{"compound": "amorphous In-Zn oxide (In:Zn = 2:1)", "system": "Zn atom (bonded to 4 O; 3.55 Å from the defect) at an O vacancy holding one H (charge +1; as H on metal; the missing O was bonded to 2 In and 2 Zn; nearest metals Zn at 2.2 Å, Zn at 2.3 Å, In at 2.3 Å, In at 2.6 Å and In at 3.0 Å)", "method": "HSE06 on r2SCAN geometries", "remark": "such values missed their lab check; a learned potential made the glass", "quadrupole coupling C_Q of ⁶⁷Zn [MHz]": 8.2}
{"compound": "amorphous multicomponent oxide with In, Ga and Zn cations in a mole ratio of 1:3:6", "system": "Zn atom (bonded to 4 O at 1.93 to 2.00 Å), defect-free, quenched sample 7", "method": "LAK on r2SCAN geometries", "remark": "such values missed their lab check; a learned potential made the glass", "quadrupole coupling C_Q of ⁶⁷Zn [MHz]": -14.6}
{"compound": "amorphous In-Zn-O with In:Zn = 1:2", "system": "Zn atom (bonded to 4 O; 3.40 Å from the defect) at interstitial H (charge -1; as H on metal; nearest metals In at 1.9 Å, Zn at 2.0 Å, In at 2.2 Å, In at 3.2 Å and In at 3.2 Å)", "method": "HSE06 on r2SCAN geometries", "remark": "such values missed their lab check; a learned potential made the glass; usually not the lowest form at this charge", "quadrupole coupling C_Q of ⁶⁷Zn [MHz]": 5.1}
{"compound": "amorphous Ga-Zn-O with Ga:Zn = 2:1", "system": "Zn atom (bonded to 3 O and 1 H; to 4 O without the defect; 1.65 Å from the defect) at an O vacancy holding one H (charge -1; as H on metal; the missing O was bonded to 2 Ga and 1 Zn; nearest metals Zn at 1.8 Å, Ga at 1.8 Å, Ga at 2.4 Å, Ga at 3.0 Å and Ga at 3.2 Å)", "method": "HSE06 on r2SCAN geometries", "remark": "such values missed their lab check; a learned potential made the glass; it may ionize in a larger cell; metals trap two of the electrons; the sign means little, as η is near 1", "quadrupole coupling C_Q of ⁶⁷Zn [MHz]": 13.9}
{"compound": "amorphous Ga-Zn-O with Ga:Zn = 1:5", "system": "Zn atom (bonded to 4 O; 3.45 Å from the defect) at interstitial H (charge -1; as H on metal; nearest metals Zn at 1.6 Å, Zn at 1.7 Å, Ga at 3.3 Å, Zn at 3.4 Å and Zn at 3.5 Å)", "method": "DFT (r2SCAN)", "remark": "such values missed their lab check; a learned potential made the glass; usually not the lowest form at this charge; includes a lasting rearrangement of the glass; the sign means little, as η is near 1", "quadrupole coupling C_Q of ⁶⁷Zn [MHz]": 22.6, "field-gradient asymmetry η": 0.93}
{"compound": "amorphous Ga-Zn-O with Ga:Zn = 1:2", "system": "Zn atom (bonded to 4 O; 3.81 Å from the defect) at an O vacancy holding two H (charge 0; as two H on metals; the missing O was bonded to 2 Ga and 1 Zn; nearest metals Zn at 1.7 Å, Ga at 2.3 Å, Ga at 2.3 Å, Zn at 3.4 Å and Ga at 3.4 Å)", "method": "LAK on r2SCAN geometries", "remark": "such values missed their lab check; a learned potential made the glass", "quadrupole coupling C_Q of ⁶⁷Zn [MHz]": 19.6}
{"compound": "amorphous multicomponent oxide with In, Ga and Zn cations in a mole ratio of 5:1:6", "system": "Zn atom (bonded to 4 O; 2.58 Å from the defect) at an O vacancy (charge +2; the missing O was bonded to 4 Zn; nearest metals Zn at 2.5 Å, Zn at 2.6 Å, Zn at 2.6 Å, Zn at 2.9 Å and Zn at 3.0 Å)", "method": "LAK on r2SCAN geometries", "remark": "such values missed their lab check; a learned potential made the glass", "quadrupole coupling C_Q of ⁶⁷Zn [MHz]": 34.4}
{"compound": "amorphous Ga-Zn-O with Ga:Zn = 1:1", "system": "Zn atom (bonded to 5 O at 1.98 to 2.18 Å), defect-free, quenched sample 6", "method": "LAK on r2SCAN geometries", "remark": "such values missed their lab check; a learned potential made the glass; the sign means little, as η is near 1", "quadrupole coupling C_Q of ⁶⁷Zn [MHz]": -20.2}
{"compound": "low-density a-InGaZnO4 model with ρ = 5.53 g·cm⁻³", "system": "Zn atom (bonded to 4 O; 3.72 Å from the defect) at an O vacancy holding one H (charge -1; as H on metal; the missing O was bonded to 3 In and 1 Zn; nearest metals Zn at 2.1 Å, In at 2.3 Å, In at 2.5 Å, In at 2.5 Å and In at 2.8 Å)", "method": "HSE06 on r2SCAN geometries", "remark": "such values missed their lab check; a learned potential made the glass; it may ionize in a larger cell; metals trap two of the electrons, and in HSE06 such forms are almost never as stable as charge +1", "quadrupole coupling C_Q of ⁶⁷Zn [MHz]": -29.2}
{"compound": "amorphous In-Zn oxide (In:Zn = 1:3)", "system": "Zn atom (bonded to 4 O at 1.95 to 2.07 Å), defect-free, quenched sample 7", "method": "r2SCAN with semicore states", "remark": "such values missed their lab check; a learned potential made the glass", "quadrupole coupling C_Q of ⁶⁷Zn [MHz]": -21.1}
{"compound": "amorphous In-Zn oxide (In:Zn = 1:5)", "system": "Zn atom (bonded to 4 O; 2.79 Å from the defect) at interstitial H (charge -1; as H on metal; nearest metals In at 1.8 Å, Zn at 1.8 Å, Zn at 2.8 Å, Zn at 2.9 Å and Zn at 3.0 Å)", "method": "HSE06 on r2SCAN geometries", "remark": "such values missed their lab check; a learned potential made the glass; usually not the lowest form at this charge", "quadrupole coupling C_Q of ⁶⁷Zn [MHz]": 22.1}
{"compound": "amorphous In-Ga-Zn oxide (In:Ga:Zn = 1:1:4)", "system": "Zn atom (bonded to 4 O; 3.84 Å from the defect) at interstitial H (charge -1; as H on metal; nearest metals Zn at 1.6 Å, Zn at 1.8 Å, Zn at 2.7 Å, Zn at 3.0 Å and Ga at 3.1 Å)", "method": "LAK on r2SCAN geometries", "remark": "such values missed their lab check; a learned potential made the glass; usually not the lowest form at this charge", "quadrupole coupling C_Q of ⁶⁷Zn [MHz]": -20.0}
{"compound": "amorphous multicomponent oxide with In, Ga and Zn cations in a mole ratio of 2:1:3", "system": "Zn atom (bonded to 4 O; 3.45 Å from the defect) at interstitial H (charge +1; as a hydroxyl; nearest metals Zn at 2.5 Å, Zn at 2.5 Å, Zn at 2.6 Å, In at 2.7 Å and In at 3.2 Å)", "method": "LAK on r2SCAN geometries", "remark": "such values missed their lab check; a learned potential made the glass; includes a lasting rearrangement of the glass", "quadrupole coupling C_Q of ⁶⁷Zn [MHz]": 51.5}
{"compound": "amorphous multicomponent oxide with In, Ga and Zn cations in a mole ratio of 1:2:1", "system": "Zn atom (neighbours O at 1.94, 2.00 and 2.13 Å; H at 1.54 Å; nearest metal Zn at 2.83 Å; 1.54 Å from the defect) at an O vacancy with one H 3.9 Å away (charge -1; as H on metal; the missing O was bonded to 2 Ga and 1 Zn; the metals nearest to the vacant site are Ga at 1.3 Å, Ga at 2.1 Å, In at 2.1 Å, Ga at 3.3 Å and Ga at 3.4 Å)", "method": "HSE06 on r2SCAN geometries", "remark": "such values missed their lab check; a learned potential made the glass; metals trap two of the electrons, and in HSE06 such forms are almost never as stable as charge +1; the sign means little, as η is near 1", "quadrupole coupling C_Q of ⁶⁷Zn [MHz]": -28.6, "field-gradient asymmetry η": 0.97}
{"compound": "amorphous In-Ga-Zn oxide (In:Ga:Zn = 1:1:2)", "system": "Zn atom (bonded to 4 O; 3.65 Å from the defect) at an O vacancy with one H 2.4 Å away (charge -1; as H on metal; the missing O was bonded to 1 In, 1 Ga and 2 Zn; the metals nearest to the vacant site are Zn at 1.5 Å, Zn at 1.6 Å, In at 2.0 Å, Ga at 3.0 Å and Ga at 3.6 Å)", "method": "HSE06 on r2SCAN geometries", "remark": "such values missed their lab check; a learned potential made the glass; it may ionize in a larger cell; metals trap two of the electrons, and in HSE06 such forms are almost never as stable as charge +1; includes a lasting rearrangement of the glass", "quadrupole coupling C_Q of ⁶⁷Zn [MHz]": 24.9}